Calculated properties

r²SCAN run on amorphous InGaZnO4 of low density (5.24 g/cm³), Ga atom (bonded to 4 O; 3.11 Å from the defect) at an O vacancy (charge 0; the missing O was bonded to 2 In and 1 Zn; nearest metals In at 1.8 Å, Zn at 2.1 Å, In at 2.5 Å, Ga at 3.1 Å and Ga at 3.6 Å) (remark: such values missed their lab check; a learned potential made the glass) finished: ⁷¹Ga NMR quadrupolar coupling parameter C_Q = 15.7 MHz, EFG tensor asymmetry = 0.64